Calculated properties

We ran PBEsol on r2SCAN geometries on Ca on Si's site in ZrSi2 (space group Cmcm) (the lowest of the inequivalent sites, rich limits set by the pure elements or spontaneous vacancies, ignoring other compounds) (remark: not checked against measurements) and found that its dissolution energy of Ca from bulk Ca (Zr-rich) is 1.12 eV and its dissolution energy of Ca from bulk Ca (Si-rich) is 2.26 eV.